Relaxed structures from a DFT study of a recoiling B atom in BN; hexagonal BN structure, bonded to 3 N, 192-atom cell at 0 K, at r2SCAN+rVV10's lattice, 47° from pointing at a bonded neighbour, on a line that passes 0.8 Å from the N atom 4.0 Å ahead

They can include metastable forms, forms that only their symmetry keeps from distorting, and reference structures, such as a clean host or a free molecule. Many lattices were held, and may come from another functional. Learned potentials proposed many of the starting structures, and made any amorphous part.

A supercell after a recoil (96 B and 96 N atoms), relaxed in r2SCAN:
192
Lattice="0 0 12.9958 7.4954 8.6549 6.4979 -7.4954 8.6549 6.4979" pbc="T T T"
N -1.276 3.519 4.833
B -3.781 4.947 4.834
B -1.282 4.964 4.905
N -2.535 5.678 4.885
B -0.029 2.796 5.019
B 1.212 4.964 4.997
B 3.711 4.964 5.005
N -0.036 5.685 4.966
N 2.46 5.685 4.986
N 1.214 3.52 5.058
N -0.002 1.351 5.223
N 3.558 9.399 7.949
N 1.089 9.414 8
B 2.332 10.134 7.956
N 2.325 7.244 8.086
N -0.165 7.258 8.127
B 1.082 7.973 8.058
B 3.559 7.969 8.119
N -1.394 9.43 8.143
B -0.143 10.144 8.084
B 1.117 3.65 8.249
N -1.406 5.11 8.246
N 1.097 5.09 8.195
N 3.596 5.092 8.194
B -0.155 5.818 8.188
B 2.341 5.806 8.161
N -2.668 7.285 8.238
B -1.412 7.989 8.163
B -2.63 10.164 8.212
B -0.094 1.497 8.343
N -0.131 2.937 8.292
N 2.371 2.926 8.256
B -1.387 3.669 8.287
N -3.918 5.15 8.315
B -2.661 5.845 8.268
B 4.834 5.823 8.264
N 4.806 7.264 8.304
B -3.922 8.022 8.284
N -6.359 9.543 8.326
N -3.883 9.457 8.262
B 4.742 10.127 8.293
B -5.128 10.211 8.281
N -5.198 7.349 8.361
B -6.485 8.113 8.432
B 5.983 8.008 8.668
N 5.729 9.405 9.083
B 5.434 9.966 10.358
B 4.993 11.495 10.93
N 2.444 9.989 11.117
N 3.724 12.164 11.137
B 1.187 9.283 11.167
N -0.054 10.008 11.206
B 2.465 11.438 11.161
N 1.208 7.837 11.306
B -1.294 9.287 11.335
B -0.038 11.45 11.289
N 1.217 12.167 11.261
B -1.289 4.957 11.445
B 1.207 4.952 11.424
N -0.041 5.678 11.409
N 2.458 5.671 11.425
B -2.535 7.124 11.447
B -0.042 7.118 11.355
B 2.455 7.107 11.437
N -1.289 7.844 11.365
N -2.534 10.011 11.44
N -1.284 12.172 11.406
B 1.215 13.607 11.388
N 2.465 14.325 11.424
N -0.041 1.35 11.523
B -0.041 2.792 11.501
N -1.29 3.516 11.469
N 1.207 3.513 11.47
B -3.785 4.961 11.467
B 3.708 4.957 11.506
N -2.537 5.682 11.458
N -3.78 7.846 11.524
B 6.318 9.205 11.528
B -3.775 9.289 11.533
B -2.533 11.453 11.456
N -3.782 12.177 11.516
B -1.285 13.613 11.467
N -2.535 14.338 11.501
N -0.034 14.33 11.475
B -5.026 7.122 11.587
N -5.016 10.012 11.623
B -5.028 11.455 11.571
B 4.945 7.126 11.709
N -6.27 7.84 11.707
N 3.691 7.834 11.676
B -6.25 9.286 11.708
N 6.222 7.815 11.818
B 3.316 9.204 12.005
N 3.283 9.844 13.257
B 2.35 10.23 14.359
B -1.33 3.539 14.625
N -1.329 5.033 14.639
N -3.845 5.074 14.609
B -2.584 5.774 14.645
B 1.134 8.003 14.643
N 1.116 9.439 14.579
N 3.709 9.396 14.634
N -0.03 2.919 14.666
B 1.172 3.642 14.717
N 1.155 5.1 14.7
B -0.101 5.798 14.669
B 2.399 5.821 14.731
N -2.591 7.229 14.691
N -0.104 7.25 14.67
N 2.396 7.269 14.701
B -3.841 7.962 14.741
B -1.353 7.972 14.687
N -1.365 9.421 14.713
B -2.611 10.143 14.738
B -0.12 10.158 14.676
N -2.626 11.592 14.739
N -0.137 11.614 14.727
N 2.344 11.658 14.74
B -3.88 12.305 14.729
N 2.433 2.98 14.76
N 3.658 5.119 14.777
B 4.911 5.813 14.82
N -5.093 7.246 14.769
B 3.658 7.928 14.759
B -6.339 7.975 14.825
N -6.347 9.419 14.832
N -3.853 9.41 14.761
B -5.101 10.137 14.785
B 4.941 10.182 14.817
N 4.858 11.611 14.81
B -1.383 12.329 14.764
B 1.099 12.365 14.78
B 3.586 12.353 14.785
N -1.404 13.782 14.83
B 2.317 14.545 14.847
N 4.908 7.254 14.865
B 6.156 7.984 14.869
N 6.155 9.433 14.881
N 1.074 13.822 14.858
B -0.178 14.544 14.911
N -0.22 16.009 15.058
B -2.538 7.122 17.933
B -0.04 7.128 17.929
B 2.457 7.128 17.946
N -1.29 7.847 17.926
N 1.209 7.849 17.906
B -1.291 9.29 17.925
B 1.207 9.293 17.878
B 3.706 9.292 17.936
N -0.043 10.014 17.89
N 2.458 10.011 17.872
B -0.042 11.456 17.93
B 2.458 11.454 17.896
N 1.208 12.174 17.934
N 3.707 12.175 17.925
B -5.034 7.115 17.991
B 4.959 7.126 18.005
N -6.284 7.838 18.041
N -3.787 7.842 17.98
N 3.708 7.848 17.954
N 6.208 7.843 18.038
B -6.286 9.284 18.042
B -3.789 9.287 17.994
B 6.208 9.287 18.013
N -5.038 10.007 18.018
N -2.54 10.01 17.965
N 4.957 10.008 17.957
B -5.039 11.448 17.992
B -2.539 11.452 17.98
B 4.957 11.453 17.952
N -3.789 12.171 17.989
N -1.292 12.178 17.985
B 1.215 13.61 18.029
N 2.462 14.336 18.026
B -1.29 13.617 18.074
N -2.543 14.34 18.096
N -0.033 14.326 18.137
B -0.018 15.757 18.249
N 4.877 11.543 21.045
N 2.375 11.578 21.007
B 3.636 12.289 21.028
N -0.113 11.586 21.123
B 1.138 12.304 21.109
N -2.596 11.603 21.229
B -1.348 12.311 21.213
N 1.15 13.745 21.203
B 2.404 14.458 21.192
B -3.83 12.336 21.256
N -1.341 13.751 21.285
B -0.093 14.469 21.286
N -0.096 15.914 21.349
B -0.036 15.774 24.526
